First-principles data

Calculations on a two-dimensional crystal of Bi4SSe2Te3 with revPBE+D3(BJ) (remark: doubtful) yield an electron affinity of 4.5 eV. Calculations on a two-dimensional crystal of Sb2S3 (biaxial in-plane strain ε = +1.5%) with optB88-vdW yield an electron affinity of 4.5 eV. With DFT-PBE, we obtain for a two-dimensional crystal of TiSnF8 an electron affinity of 6.8 eV. Calculations on a sheet of BiOI with PBE0@PBE yield an electron affinity of 4.0 eV. Calculations on a two-dimensional crystal of WMoS4 (ΔL/L0 = +1.5% along the in-plane direction orthogonal to a shortest lattice vector, other dimensions clamped) with DFT-PBE yield an electron affinity of 4.3 eV. Calculations on a two-dimensional crystal of PbI2 (biaxial in-plane strain ε = +2%) with PBE+D3(BJ) yield an electron affinity of 4.0 eV. Calculations on a sheet of Bi3ScSe3Te3 with DFT-PBE (remark: doubtful) yield an electron affinity of 5.0 eV. Calculations on a two-dimensional crystal of HfZrP2I2 with DFT-PBEsol (remark: doubtful) yield an electron affinity of 4.8 eV. With hybrid DFT (HSE06), we obtain for a two-dimensional crystal of InS (same cell size and shape as InSe) an electron affinity of 4.5 eV. With DFT-PBE, we obtain for a sheet of ReNbS2Te2 (remark: doubtful) an electron affinity of 3.5 eV. Calculations on a sheet of SnO (+2% biaxial strain in its plane) with DFT-PBEsol yield an electron affinity of 2.6 eV. Calculations on a two-dimensional crystal of PtSSe with DFT-PBEsol (remark: doubtful) yield an electron affinity of 4.8 eV.